[DFT (r2SCAN)] Al3 Co1 (space group R-3m): net magnetic moment = 0.22 μB per atom
[DFT-PBEsol] delta-MoN (space group P63mc), +3% uniaxial strain along [0001]: lattice constant a = 5.637 Å, lattice constant c = 5.792 Å, density = 9.165 g/cm³, mean distance to the nearest neighbour = 2.143 Å, shortest distance from Mo to its first shell of neighbours = 2.123 Å, longest distance from Mo to its first shell of neighbours = 2.237 Å [observed: unstrained MoN (hexagonal, P63mc): a = 5.725, c = 5.608 Å (superstructure cell with doubled axes); unstrained MoN (phase not stated): density 9180 kg/m³]